BiSF (Pnma), atomically thin sheet, 3L by rVV10 -> cleavage energy 0.8 J/m²
SnPtO$_{4}$ (C2/m), atomically thin sheet, thickness 1 layer by r²SCAN+D3(BJ) -> cleavage energy 0.5 J/m²